Relaxed structures from a DFT study of GaMe3 adsorbed on bare β-Si3N4(10-10)

They can include metastable forms and reference structures, such as a clean host or a free molecule. Learned potentials proposed many of the starting structures, and made any amorphous part.

A slab (C3GaH21N48Si36), relaxed in r2SCAN+rVV10 with the first 48 atoms held:
109
Lattice="11.5584 0 0 -1.5723 11.451 0 0 0 27" pbc="T T F"
H 10.957 0.417 5
H 8.768 2.325 5
H 6.58 4.234 5
H 4.391 6.143 5
H 2.203 8.051 5
H 0.014 9.96 5
H 4.838 0.961 6.159
H 2.649 2.869 6.159
H 0.461 4.778 6.159
H 9.831 6.686 6.159
H 7.642 8.595 6.159
H 5.454 10.504 6.159
Si 10.872 0.317 6.477
Si 8.683 2.225 6.477
Si 6.495 4.134 6.477
Si 4.306 6.042 6.477
Si 2.118 7.951 6.477
Si -0.071 9.859 6.477
N 5.232 0.477 6.955
N 9.247 0.663 6.975
N 3.044 2.386 6.955
N 7.058 2.571 6.975
N 0.855 4.294 6.955
N 4.87 4.48 6.975
N 10.225 6.203 6.955
N 2.681 6.388 6.975
N 8.037 8.111 6.955
N 0.493 8.297 6.975
N 5.848 10.02 6.955
N 9.863 10.205 6.975
N 0.355 1.511 7.179
N 9.725 3.42 7.179
N 7.536 5.328 7.179
N 5.348 7.237 7.179
N 3.159 9.145 7.179
N 0.971 11.054 7.179
Si 1.998 1.187 7.629
Si -0.191 3.095 7.629
Si 9.18 5.003 7.629
Si 6.991 6.912 7.629
Si 4.803 8.82 7.629
Si 2.614 10.729 7.629
Si 6.138 1.516 7.997
Si 3.95 3.425 7.997
Si 1.761 5.333 7.997
Si -0.427 7.242 7.997
Si 8.943 9.15 7.997
Si 6.754 11.059 7.997
N 7.243 0.585 8.918
N 5.073 2.507 8.916
N 2.889 4.441 8.907
N 0.708 6.337 8.922
N 10.058 8.235 8.921
N 7.879 10.135 8.906
N 2.197 1.365 9.342
N 9.323 5.135 9.357
N 4.943 8.976 9.365
N 2.719 10.83 9.383
N -0.211 3.036 9.457
N 6.942 6.843 9.473
Si 3.337 0.538 10.341
Si 4.013 10.105 10.319
Si 1.251 2.39 10.409
Si 10.548 4.389 10.384
Si 8.442 6.253 10.393
Si 6.179 8.257 10.401
Si 7.422 0.725 10.637
Si 5.181 2.659 10.634
Si 3.001 4.521 10.654
Si 0.771 6.42 10.68
Si 10.139 8.386 10.688
Si 8.035 10.277 10.664
Si 5.877 5.619 10.813
N 9.14 0.533 10.898
Si 10.28 1.766 10.85
N 4.766 4.356 10.892
N 6.888 2.37 10.981
N 2.5 6.181 11.044
N 0.321 8.1 11.024
N 9.711 10.031 11.045
Si 1.374 9.348 11.146
N 0.24 1.285 11.323
N 9.559 3.227 11.336
Si 7.95 3.566 11.317
N 7.404 5.122 11.344
N 5.184 7.077 11.34
Si 3.566 7.393 11.26
N 3.007 8.96 11.302
N 0.794 10.88 11.316
N 4.283 1.467 11.381
N 2.117 3.373 11.365
N -0.141 5.294 11.391
N 9.195 7.262 11.385
N 6.992 9.243 11.372
N 4.803 11.114 11.386
Si -0.862 11.166 11.864
Ga 5.288 0.532 12.849
H 1.898 10.204 13.635
H 7.468 1.686 13.675
H 6.128 2.857 13.674
C -0.942 11.022 13.697
C 6.401 1.816 13.879
H -0.663 10.02 14.034
C 2.8 10.684 14.013
H 9.594 11.204 14.038
H 1.289 0.297 14.177
H 3.52 9.904 14.274
H 6.259 1.653 14.949
H 2.523 11.195 14.938

A slab (C3GaH21N48Si36), relaxed in r2SCAN+rVV10 with the first 48 atoms held:
109
Lattice="11.5584 0 0 -1.5723 11.451 0 0 0 27" pbc="T T F"
H 10.957 0.417 5
H 8.768 2.325 5
H 6.58 4.234 5
H 4.391 6.143 5
H 2.203 8.051 5
H 0.014 9.96 5
H 4.838 0.961 6.159
H 2.649 2.869 6.159
H 0.461 4.778 6.159
H 9.831 6.686 6.159
H 7.642 8.595 6.159
H 5.454 10.504 6.159
Si 10.872 0.317 6.477
Si 8.683 2.225 6.477
Si 6.495 4.134 6.477
Si 4.306 6.042 6.477
Si 2.118 7.951 6.477
Si -0.071 9.859 6.477
N 5.232 0.477 6.955
N 9.247 0.663 6.975
N 3.044 2.386 6.955
N 7.058 2.571 6.975
N 0.855 4.294 6.955
N 4.87 4.48 6.975
N 10.225 6.203 6.955
N 2.681 6.388 6.975
N 8.037 8.111 6.955
N 0.493 8.297 6.975
N 5.848 10.02 6.955
N 9.863 10.205 6.975
N 0.355 1.511 7.179
N 9.725 3.42 7.179
N 7.536 5.328 7.179
N 5.348 7.237 7.179
N 3.159 9.145 7.179
N 0.971 11.054 7.179
Si 1.998 1.187 7.629
Si -0.191 3.095 7.629
Si 9.18 5.003 7.629
Si 6.991 6.912 7.629
Si 4.803 8.82 7.629
Si 2.614 10.729 7.629
Si 6.138 1.516 7.997
Si 3.95 3.425 7.997
Si 1.761 5.333 7.997
Si -0.427 7.242 7.997
Si 8.943 9.15 7.997
Si 6.754 11.059 7.997
N 7.286 0.617 8.9
N 5.076 2.53 8.902
N 2.894 4.42 8.905
N 0.676 6.318 8.901
N 10.065 8.225 8.899
N 7.869 10.148 8.906
N 2.8 10.915 9.342
N -0.036 3.242 9.366
N 7.14 7.062 9.366
N 1.976 1.136 9.473
N 9.163 4.963 9.474
N 4.778 8.772 9.472
Si 3.467 0.519 10.412
Si 1.215 2.531 10.403
Si 10.663 4.387 10.394
Si 8.388 6.37 10.396
Si 6.264 8.209 10.402
Si 3.964 10.165 10.411
Si 7.383 0.753 10.643
Si 5.213 2.642 10.646
Si 3.007 4.586 10.648
Si 0.846 6.514 10.634
Si 10.238 8.404 10.633
Si 8.034 10.279 10.649
Si 8.088 3.736 10.825
Si 3.694 7.583 10.817
Si -0.634 11.356 10.821
N 6.98 2.479 10.873
N 2.601 6.303 10.87
N 9.791 10.112 10.869
N 9.107 0.495 11.006
N 4.727 4.314 11.005
N 0.368 8.15 10.989
Si 10.176 1.701 11.261
Si 5.788 5.527 11.259
N 0.23 1.363 11.36
N 4.263 1.552 11.373
N 9.63 3.263 11.366
N 2.064 3.489 11.385
N 7.411 5.197 11.367
N -0.086 5.388 11.373
N 5.235 7.077 11.357
N 9.267 7.312 11.371
N 3.008 9.014 11.357
N 7.091 9.183 11.388
N 0.878 10.869 11.36
N 4.877 11.099 11.369
Si 1.369 9.284 11.752
H -0.594 5.754 13.363
H 9.693 6.916 13.466
C 1.117 8.944 13.615
H 1.438 7.888 13.663
H 0.029 9.091 13.726
C 10.36 6.313 14.104
H 1.683 9.563 14.306
H 9.797 5.642 14.754
Ga -0.078 7.413 15.145
H 1.819 7.929 16.701
C 0.738 8.067 16.76
H 0.536 9.133 16.868
H 0.354 7.535 17.63

A slab (C3GaH21N48Si36), relaxed in r2SCAN+rVV10 with the first 48 atoms held:
109
Lattice="11.5584 0 0 -1.5723 11.451 0 0 0 27" pbc="T T F"
H 10.957 0.417 5
H 8.768 2.325 5
H 6.58 4.234 5
H 4.391 6.143 5
H 2.203 8.051 5
H 0.014 9.96 5
H 4.838 0.961 6.159
H 2.649 2.869 6.159
H 0.461 4.778 6.159
H 9.831 6.686 6.159
H 7.642 8.595 6.159
H 5.454 10.504 6.159
Si 10.872 0.317 6.477
Si 8.683 2.225 6.477
Si 6.495 4.134 6.477
Si 4.306 6.042 6.477
Si 2.118 7.951 6.477
Si -0.071 9.859 6.477
N 5.232 0.477 6.955
N 9.247 0.663 6.975
N 3.044 2.386 6.955
N 7.058 2.571 6.975
N 0.855 4.294 6.955
N 4.87 4.48 6.975
N 10.225 6.203 6.955
N 2.681 6.388 6.975
N 8.037 8.111 6.955
N 0.493 8.297 6.975
N 5.848 10.02 6.955
N 9.863 10.205 6.975
N 0.355 1.511 7.179
N 9.725 3.42 7.179
N 7.536 5.328 7.179
N 5.348 7.237 7.179
N 3.159 9.145 7.179
N 0.971 11.054 7.179
Si 1.998 1.187 7.629
Si -0.191 3.095 7.629
Si 9.18 5.003 7.629
Si 6.991 6.912 7.629
Si 4.803 8.82 7.629
Si 2.614 10.729 7.629
Si 6.138 1.516 7.997
Si 3.95 3.425 7.997
Si 1.761 5.333 7.997
Si -0.427 7.242 7.997
Si 8.943 9.15 7.997
Si 6.754 11.059 7.997
N 7.283 0.619 8.924
N 5.095 2.542 8.929
N 2.872 4.391 8.928
N 0.661 6.303 8.928
N 10.073 8.243 8.931
N 7.87 10.147 8.93
N 2.76 10.889 9.337
N 2.107 1.292 9.372
N -0.063 3.214 9.363
N 9.287 5.092 9.381
N 7.11 7.011 9.362
N 4.742 8.731 9.457
Si 1.198 2.438 10.309
Si 10.578 4.37 10.312
Si 8.378 6.284 10.341
Si 3.364 0.48 10.355
Si 6.203 8.133 10.384
Si 3.885 10.092 10.402
Si 7.313 0.645 10.681
Si 5.114 2.547 10.686
Si 2.975 4.55 10.654
Si 0.813 6.495 10.661
Si 10.176 8.29 10.706
Si 7.943 10.192 10.692
Si 3.63 7.524 10.821
N 2.55 6.235 10.887
N 9.042 0.422 11.069
N 6.854 2.329 11.051
Si 7.928 3.553 11.141
N 4.653 4.228 11.074
N 0.306 8.075 11.095
N 9.657 9.966 11.056
Si -0.791 11.165 11.142
Si 10.117 1.633 11.231
N 0.184 1.283 11.259
N 9.559 3.207 11.282
N 7.349 5.101 11.308
Si 5.721 5.452 11.252
N 5.173 6.995 11.318
N 2.923 8.942 11.311
N 0.794 10.793 11.29
N 4.121 1.487 11.383
N 1.947 3.462 11.39
N -0.082 5.267 11.382
N 9.225 7.162 11.39
N 6.991 9.099 11.397
N 4.794 11.002 11.379
Si 1.318 9.223 11.873
Ga 0.849 4.287 12.856
H 2.561 6.185 13.527
H 10.969 2.13 13.563
C 1.199 9.214 13.709
C -0.347 3.131 13.933
C 1.997 5.391 14.015
H 0.166 9.365 14.034
H 10.275 3.663 14.114
H 1.541 8.265 14.125
H 1.814 10.016 14.124
H 2.714 4.723 14.501
H 1.391 5.84 14.806
H 0.135 2.977 14.902

A slab (C3GaH21N48Si36), relaxed in r2SCAN+rVV10 with the first 48 atoms held:
109
Lattice="11.5584 0 0 -1.5723 11.451 0 0 0 27" pbc="T T F"
H 10.957 0.417 5
H 8.768 2.325 5
H 6.58 4.234 5
H 4.391 6.143 5
H 2.203 8.051 5
H 0.014 9.96 5
H 4.838 0.961 6.159
H 2.649 2.869 6.159
H 0.461 4.778 6.159
H 9.831 6.686 6.159
H 7.642 8.595 6.159
H 5.454 10.504 6.159
Si 10.872 0.317 6.477
Si 8.683 2.225 6.477
Si 6.495 4.134 6.477
Si 4.306 6.042 6.477
Si 2.118 7.951 6.477
Si -0.071 9.859 6.477
N 5.232 0.477 6.955
N 9.247 0.663 6.975
N 3.044 2.386 6.955
N 7.058 2.571 6.975
N 0.855 4.294 6.955
N 4.87 4.48 6.975
N 10.225 6.203 6.955
N 2.681 6.388 6.975
N 8.037 8.111 6.955
N 0.493 8.297 6.975
N 5.848 10.02 6.955
N 9.863 10.205 6.975
N 0.355 1.511 7.179
N 9.725 3.42 7.179
N 7.536 5.328 7.179
N 5.348 7.237 7.179
N 3.159 9.145 7.179
N 0.971 11.054 7.179
Si 1.998 1.187 7.629
Si -0.191 3.095 7.629
Si 9.18 5.003 7.629
Si 6.991 6.912 7.629
Si 4.803 8.82 7.629
Si 2.614 10.729 7.629
Si 6.138 1.516 7.997
Si 3.95 3.425 7.997
Si 1.761 5.333 7.997
Si -0.427 7.242 7.997
Si 8.943 9.15 7.997
Si 6.754 11.059 7.997
N 7.244 0.594 8.911
N 5.073 2.504 8.914
N 2.873 4.417 8.921
N 0.716 6.34 8.905
N 10.075 8.259 8.919
N 7.883 10.143 8.928
N 2.133 1.322 9.355
N 9.314 5.176 9.356
N 7.134 7.031 9.363
N 4.956 8.939 9.37
N -0.236 3.041 9.458
N 2.572 10.644 9.473
Si 8.27 6.132 10.347
Si 6.154 8.097 10.306
Si 3.368 0.616 10.387
Si 1.231 2.447 10.377
Si 10.488 4.414 10.414
Si 4.083 10.082 10.408
Si 10.22 8.331 10.623
Si 7.964 10.318 10.637
Si 7.367 0.784 10.67
Si 5.22 2.651 10.685
Si 3.016 4.493 10.687
Si 0.811 6.442 10.651
Si 10.214 1.832 10.825
Si 1.508 9.433 10.789
N 9.131 0.538 10.908
N 0.389 8.169 10.895
N 6.916 2.413 11.047
N 4.709 4.292 11.029
N 2.517 6.18 11.04
N 9.651 9.953 11.128
N 0.198 1.289 11.31
N 9.541 3.265 11.328
N 9.161 7.238 11.34
Si 3.599 7.386 11.255
N 3.037 8.944 11.335
N 0.79 10.873 11.325
Si -0.822 11.198 11.297
N 4.281 1.491 11.366
N 1.988 3.442 11.385
N -0.219 5.42 11.361
N 5.217 7.041 11.371
N 7.057 9.093 11.36
N 4.962 11.02 11.374
N 7.369 5.148 11.487
Si 7.923 3.52 11.891
Si 5.69 5.407 11.86
Ga 8.059 8.077 12.597
C 7.941 3.206 13.718
C 5.322 5.346 13.683
H 8.472 2.263 13.881
H 4.333 5.787 13.851
H 5.261 4.321 14.047
H 6.952 3.096 14.159
H 8.488 3.987 14.251
H 6.039 5.893 14.299
C 8.006 8.065 14.516
H 8.3 7.088 14.895
H 7.01 8.326 14.869
H 8.713 8.807 14.891

A slab (C3GaH21N48Si36), relaxed in r2SCAN+rVV10 with the first 48 atoms held:
109
Lattice="11.5584 0 0 -1.5723 11.451 0 0 0 27" pbc="T T F"
H 10.957 0.417 5
H 8.768 2.325 5
H 6.58 4.234 5
H 4.391 6.143 5
H 2.203 8.051 5
H 0.014 9.96 5
H 4.838 0.961 6.159
H 2.649 2.869 6.159
H 0.461 4.778 6.159
H 9.831 6.686 6.159
H 7.642 8.595 6.159
H 5.454 10.504 6.159
Si 10.872 0.317 6.477
Si 8.683 2.225 6.477
Si 6.495 4.134 6.477
Si 4.306 6.042 6.477
Si 2.118 7.951 6.477
Si -0.071 9.859 6.477
N 5.232 0.477 6.955
N 9.247 0.663 6.975
N 3.044 2.386 6.955
N 7.058 2.571 6.975
N 0.855 4.294 6.955
N 4.87 4.48 6.975
N 10.225 6.203 6.955
N 2.681 6.388 6.975
N 8.037 8.111 6.955
N 0.493 8.297 6.975
N 5.848 10.02 6.955
N 9.863 10.205 6.975
N 0.355 1.511 7.179
N 9.725 3.42 7.179
N 7.536 5.328 7.179
N 5.348 7.237 7.179
N 3.159 9.145 7.179
N 0.971 11.054 7.179
Si 1.998 1.187 7.629
Si -0.191 3.095 7.629
Si 9.18 5.003 7.629
Si 6.991 6.912 7.629
Si 4.803 8.82 7.629
Si 2.614 10.729 7.629
Si 6.138 1.516 7.997
Si 3.95 3.425 7.997
Si 1.761 5.333 7.997
Si -0.427 7.242 7.997
Si 8.943 9.15 7.997
Si 6.754 11.059 7.997
N 7.247 0.585 8.918
N 5.055 2.505 8.909
N 2.889 4.42 8.919
N 0.696 6.336 8.924
N 10.093 8.252 8.905
N 7.87 10.142 8.916
N 7.168 7.11 9.343
N -0.056 3.232 9.357
N 4.915 8.917 9.383
N 2.776 10.867 9.364
N 1.957 1.11 9.472
N 9.146 4.956 9.457
Si 6.191 8.13 10.341
Si 4.017 10.101 10.318
Si 3.463 0.546 10.4
Si 1.168 2.514 10.393
Si 10.594 4.349 10.383
Si 8.308 6.315 10.41
Si 7.369 0.77 10.638
Si 8.019 10.264 10.634
Si 5.19 2.676 10.667
Si 3.033 4.505 10.686
Si 0.785 6.405 10.683
Si 10.161 8.359 10.652
Si -0.689 11.344 10.813
N 6.947 2.444 10.9
Si 8.026 3.73 10.853
N 9.757 10.082 10.892
N 9.074 0.463 10.981
N 4.721 4.302 11.045
N 2.513 6.188 11.024
N 0.317 8.084 11.044
Si 3.619 7.389 11.147
N 0.184 1.337 11.346
Si 10.127 1.668 11.317
N 9.573 3.214 11.335
N 7.345 5.17 11.326
N 5.216 7.022 11.314
N 3.014 8.954 11.301
Si 1.384 9.296 11.258
N 0.852 10.854 11.337
N 4.324 1.489 11.374
N 2.063 3.403 11.381
N -0.19 5.333 11.394
N 9.161 7.311 11.364
N 6.975 9.198 11.382
N 4.903 11.027 11.385
Si 5.724 5.423 11.864
Ga 5.91 10.068 12.849
H 4.423 8.009 13.638
H 8.335 0.929 13.683
C 5.596 5.318 13.697
H 8.104 11.211 13.667
C 7.038 11.338 13.88
H 5.915 4.328 14.033
H 4.566 5.457 14.037
C 4.742 8.983 14.008
H 6.228 6.066 14.18
H 3.85 9.574 14.234
H 5.265 8.809 14.95
H 6.903 11.17 14.95

A slab (C3GaH21N48Si36), relaxed in r2SCAN+rVV10 with the first 48 atoms held:
109
Lattice="11.5584 0 0 -1.5723 11.451 0 0 0 27" pbc="T T F"
H 10.957 0.417 5
H 8.768 2.325 5
H 6.58 4.234 5
H 4.391 6.143 5
H 2.203 8.051 5
H 0.014 9.96 5
H 4.838 0.961 6.159
H 2.649 2.869 6.159
H 0.461 4.778 6.159
H 9.831 6.686 6.159
H 7.642 8.595 6.159
H 5.454 10.504 6.159
Si 10.872 0.317 6.477
Si 8.683 2.225 6.477
Si 6.495 4.134 6.477
Si 4.306 6.042 6.477
Si 2.118 7.951 6.477
Si -0.071 9.859 6.477
N 5.232 0.477 6.955
N 9.247 0.663 6.975
N 3.044 2.386 6.955
N 7.058 2.571 6.975
N 0.855 4.294 6.955
N 4.87 4.48 6.975
N 10.225 6.203 6.955
N 2.681 6.388 6.975
N 8.037 8.111 6.955
N 0.493 8.297 6.975
N 5.848 10.02 6.955
N 9.863 10.205 6.975
N 0.355 1.511 7.179
N 9.725 3.42 7.179
N 7.536 5.328 7.179
N 5.348 7.237 7.179
N 3.159 9.145 7.179
N 0.971 11.054 7.179
Si 1.998 1.187 7.629
Si -0.191 3.095 7.629
Si 9.18 5.003 7.629
Si 6.991 6.912 7.629
Si 4.803 8.82 7.629
Si 2.614 10.729 7.629
Si 6.138 1.516 7.997
Si 3.95 3.425 7.997
Si 1.761 5.333 7.997
Si -0.427 7.242 7.997
Si 8.943 9.15 7.997
Si 6.754 11.059 7.997
N 7.288 0.618 8.905
N 5.065 2.508 8.916
N 2.87 4.401 8.918
N 0.678 6.322 8.909
N 10.071 8.237 8.919
N 7.877 10.153 8.924
N 2.792 10.927 9.342
N 2.111 1.283 9.383
N -0.029 3.233 9.365
N 7.126 7.049 9.357
N 9.139 4.926 9.472
N 4.769 8.774 9.457
Si 3.386 0.496 10.341
Si 1.213 2.467 10.319
Si 10.645 4.363 10.4
Si 8.35 6.331 10.393
Si 6.217 8.166 10.383
Si 3.931 10.132 10.41
Si 5.214 2.63 10.634
Si 2.992 4.587 10.638
Si 7.357 0.725 10.652
Si 0.813 6.492 10.667
Si 10.215 8.322 10.686
Si 7.967 10.222 10.682
Si 8.065 3.709 10.813
N 6.952 2.448 10.892
N 2.57 6.261 10.9
Si 3.649 7.547 10.853
N 9.071 0.45 11.043
N 4.697 4.28 10.981
N 0.345 8.119 11.045
N 9.694 10.005 11.023
Si -0.758 11.207 11.146
N 0.21 1.32 11.302
Si 10.138 1.662 11.258
N 9.606 3.22 11.337
N 7.366 5.154 11.346
Si 5.75 5.485 11.317
N 5.196 7.031 11.335
N 2.968 8.987 11.326
N 0.839 10.839 11.314
N 4.17 1.564 11.382
N 2.098 3.392 11.385
N -0.053 5.305 11.374
N 9.245 7.219 11.381
N 6.992 9.15 11.394
N 4.784 11.128 11.364
Si 1.347 9.24 11.864
Ga 3.106 2.433 12.849
H 1.609 0.38 13.635
H 5.3 3.575 13.669
H 3.959 4.745 13.683
C 1.22 9.136 13.697
C 4.233 3.704 13.88
C 1.943 1.346 14.01
H 1.537 8.145 14.033
H 0.192 9.279 14.038
H 1.855 9.882 14.178
H 1.061 1.944 14.255
H 2.478 1.156 14.943
H 4.097 3.535 14.95

A slab (C3GaH21N48Si36), relaxed in r2SCAN+rVV10 with the first 48 atoms held:
109
Lattice="11.5584 0 0 -1.5723 11.451 0 0 0 27" pbc="T T F"
H 10.957 0.417 5
H 8.768 2.325 5
H 6.58 4.234 5
H 4.391 6.143 5
H 2.203 8.051 5
H 0.014 9.96 5
H 4.838 0.961 6.159
H 2.649 2.869 6.159
H 0.461 4.778 6.159
H 9.831 6.686 6.159
H 7.642 8.595 6.159
H 5.454 10.504 6.159
Si 10.872 0.317 6.477
Si 8.683 2.225 6.477
Si 6.495 4.134 6.477
Si 4.306 6.042 6.477
Si 2.118 7.951 6.477
Si -0.071 9.859 6.477
N 5.232 0.477 6.955
N 9.247 0.663 6.975
N 3.044 2.386 6.955
N 7.058 2.571 6.975
N 0.855 4.294 6.955
N 4.87 4.48 6.975
N 10.225 6.203 6.955
N 2.681 6.388 6.975
N 8.037 8.111 6.955
N 0.493 8.297 6.975
N 5.848 10.02 6.955
N 9.863 10.205 6.975
N 0.355 1.511 7.179
N 9.725 3.42 7.179
N 7.536 5.328 7.179
N 5.348 7.237 7.179
N 3.159 9.145 7.179
N 0.971 11.054 7.179
Si 1.998 1.187 7.629
Si -0.191 3.095 7.629
Si 9.18 5.003 7.629
Si 6.991 6.912 7.629
Si 4.803 8.82 7.629
Si 2.614 10.729 7.629
Si 6.138 1.516 7.997
Si 3.95 3.425 7.997
Si 1.761 5.333 7.997
Si -0.427 7.242 7.997
Si 8.943 9.15 7.997
Si 6.754 11.059 7.997
N 7.277 0.608 8.926
N 5.061 2.508 8.915
N 2.899 4.429 8.92
N 0.695 6.338 8.921
N 10.069 8.231 8.914
N 7.881 10.163 8.926
N -0.028 3.255 9.329
N 7.105 7.047 9.372
N 4.952 8.964 9.357
N 2.759 10.84 9.37
N 1.963 1.103 9.454
N 9.121 4.937 9.454
Si 6.12 8.122 10.323
Si 3.954 10.009 10.319
Si 3.422 0.52 10.396
Si 1.103 2.457 10.387
Si 10.581 4.269 10.386
Si 8.346 6.303 10.398
Si 7.381 0.765 10.639
Si 8.033 10.28 10.638
Si 5.167 2.61 10.669
Si 2.931 4.51 10.687
Si 0.787 6.375 10.689
Si 10.162 8.336 10.667
Si 8.057 3.664 10.826
Si -0.732 11.33 10.826
N 6.917 2.425 10.922
N 9.741 10.043 10.922
N 4.667 4.259 11.057
N 2.484 6.159 11.066
N 0.305 8.06 11.057
Si 5.732 5.484 11.245
Si 1.385 9.272 11.242
N 8.997 0.373 11.257
N 0.104 1.299 11.274
N 9.564 3.126 11.27
N 7.347 5.131 11.321
N 0.819 10.825 11.317
N 4.847 11.016 11.348
N 4.296 1.447 11.385
N 2.036 3.338 11.363
N -0.237 5.315 11.366
N 5.159 7.042 11.36
N 9.142 7.301 11.383
N 3.007 8.916 11.355
N 6.989 9.152 11.35
Si 3.482 7.292 11.838
Si 10.087 1.61 11.897
Ga 6.055 10.244 12.577
C 10.077 1.593 13.74
C 3.373 7.173 13.681
H 3.702 6.186 14.02
H 2.333 7.283 14.003
H 10.414 0.634 14.138
H 9.084 1.806 14.142
H 10.76 2.368 14.096
H 3.973 7.928 14.192
C 6.152 10.349 14.495
H 7.16 10.12 14.834
H 5.862 11.342 14.833
H 5.468 9.623 14.936
